Q: What does DFT-r2SCAN give for LuBiO3 (space group R-3) (under 2 GPa pressure)?
A: The theoretical smallest valence-to-conduction band gap at the same k-point is 2.956 eV.

Q: What does PBEsol0 give for AlPS3Se (space group P1) (+1.6% biaxial strain in the (001) plane)?
A: The theoretical smallest valence-to-conduction band gap at the same k-point is 3.885 eV.

Task: estimate the DFT-HSE06 result for SrZnCdF6 (space group P312).
Answer: theoretical smallest valence-to-conduction band gap at the same k-point 6.730 eV

Task: estimate the HLE16 result for Rb2KTcO4 (space group I-4) (under 10 GPa pressure).
Answer: theoretical smallest valence-to-conduction band gap at the same k-point 1.023 eV

Q: What does GW (G0W0@r2SCAN) give for CaBeZn2O4 (space group I-42m)?
A: The theoretical smallest valence-to-conduction band gap at the same k-point is 4.228 eV.

Task: estimate the DD-PBE0 result for YSc2In2N5 (space group Cm) (under biaxial strain of +4.5% in the (001) plane, other dimensions fixed).
Answer: theoretical smallest valence-to-conduction band gap at the same k-point 1.967 eV

Task: estimate the DFT-HSE06 result for ordered In0.25Ga0.25Al0.5Sb (space group Cm).
Answer: theoretical smallest valence-to-conduction band gap at the same k-point 1.037 eV, m_h* (harmonic average over directions) 0.162 m_e, G_H 30.60 GPa, E_VRH 76.78 GPa, isotropic Poisson ratio (VRH) 0.254 and theoretical Vickers hardness (H_v, empirical model) 4.621 GPa

Q: What does GW (G0W0@r2SCAN) give for Ca2SiGeO6 (space group Pmc21)?
A: The theoretical smallest valence-to-conduction band gap at the same k-point is 6.645 eV.

Task: estimate the DFT-HSE06 result for RbHS (space group P21/m).
Answer: theoretical smallest valence-to-conduction band gap at the same k-point 4.238 eV

Q: What does DFT-PBEsol give for rhombohedral KNbO3 (space group R3m) (+1.5% strain along [1-100], no Poisson relaxation)?
A: The theoretical smallest valence-to-conduction band gap at the same k-point is 3.113 eV.

Q: What does DFT-r2SCAN give for InSnF5 (space group Immm) (-0.75% isotropic strain within the (001) plane)?
A: The theoretical smallest valence-to-conduction band gap at the same k-point is 3.249 eV.

Q: What does DFT-PBEsol give for Mg3BiClI2 (space group Pm)?
A: The theoretical smallest valence-to-conduction band gap at the same k-point is 0.582 eV.

Task: estimate the LAK result for Zr2N2O (space group I4/mmm) (-0.8% isotropic strain within the (001) plane).
Answer: theoretical smallest valence-to-conduction band gap at the same k-point 2.629 eV

Task: estimate the B3PW91 result for NaLi2Sb (space group R3m) (cell parameters taken from NaLi2As).
Answer: theoretical smallest valence-to-conduction band gap at the same k-point 1.161 eV

Q: What does DFT-HSE06 give for AlP (space group P4_2/mnm)?
A: The theoretical smallest valence-to-conduction band gap at the same k-point is 2.596 eV.
Experimentally, AlP (F-43m) has a smallest direct gap of 3.6 eV (298 K, at zone centre).

Task: estimate the RS-DDH result for AgAu2TeSe3I (space group Cm) (-1.5% uniaxial strain along [001]).
Answer: theoretical smallest valence-to-conduction band gap at the same k-point 1.436 eV

Task: estimate the HSEsol result for AgSbS (space group C2/m) (under 1.5 GPa pressure) (remark: doubtful: this method may have relaxed the cell to another structure than the given one).
Answer: theoretical smallest valence-to-conduction band gap at the same k-point 0.789 eV

Q: What does DFT-PBEsol give for ordered In0.5Al0.5P0.25As0.75 (space group P-4m2) (under biaxial strain of +2% in the (110) plane, other dimensions fixed)?
A: The theoretical smallest valence-to-conduction band gap at the same k-point is 0.545 eV.

Task: estimate the LDA (VWN) result for Li3YSc2S3Te3 (space group P31m).
Answer: theoretical smallest valence-to-conduction band gap at the same k-point 1.464 eV

Task: estimate the DFT-HSE06 result for Zn2Sc3InO8 (space group R-3m).
Answer: theoretical smallest valence-to-conduction band gap at the same k-point 4.756 eV

Q: What does rMS-RPBEl give for MgMoSe4 (space group C2/c) (under biaxial strain of +3% in the (010) plane, other dimensions fixed)?
A: The theoretical smallest valence-to-conduction band gap at the same k-point is 0.307 eV.

Task: estimate the DFT-r2SCAN result for NaSrBi (space group F-43m).
Answer: theoretical smallest valence-to-conduction band gap at the same k-point 1.438 eV

Q: What does DD-RSH-CAM give for ordered In0.25Al0.75Sb0.25As0.75 (space group P3m1) (-1.5% isotropic strain within the (10-10) plane)?
A: The theoretical smallest valence-to-conduction band gap at the same k-point is 1.165 eV.

Task: estimate the DFT-HSE06 result for Ga3BP4 (space group R3m).
Answer: theoretical smallest valence-to-conduction band gap at the same k-point 1.579 eV

Task: estimate the DD-r2SCANH result for Zn4O3S (space group I-42m) (under 8 GPa pressure).
Answer: theoretical smallest valence-to-conduction band gap at the same k-point 3.131 eV

Task: estimate the HSEsol result for Pt3MgO6 (space group Cmmm).
Answer: theoretical smallest valence-to-conduction band gap at the same k-point 1.337 eV

Task: estimate the DD-r2SCANH result for Li2HfCl6 (space group R-3).
Answer: theoretical smallest valence-to-conduction band gap at the same k-point 7.511 eV

Task: estimate the DFT-HSE06 result for BaHfAs2O8 (space group C2/m).
Answer: theoretical smallest valence-to-conduction band gap at the same k-point 6.216 eV

Task: estimate the HSE12s result for ordered K0.5Rb0.5IO3 (space group Pm).
Answer: theoretical smallest valence-to-conduction band gap at the same k-point 4.156 eV

Q: What does DFT-PBEsol give for Cs2SeF2Cl4 (space group I4/mmm) (under uniaxial strain of +0.75% in the [110] direction)?
A: The theoretical smallest valence-to-conduction band gap at the same k-point is 2.896 eV.

Task: estimate the DFT (LDA) result for CsRbNaAlH6 (space group F-43m) (+0.5% isotropic strain within the (001) plane).
Answer: theoretical smallest valence-to-conduction band gap at the same k-point 2.550 eV

Task: estimate the r2SCAN+rVV10+SOC result for ordered In0.5Ga0.5As0.5Sb0.5 (space group Pmn2_1) (remark: doubtful: the gap is so narrow that the bands may be crossed or inverted).
Answer: theoretical smallest valence-to-conduction band gap at the same k-point 0.103 eV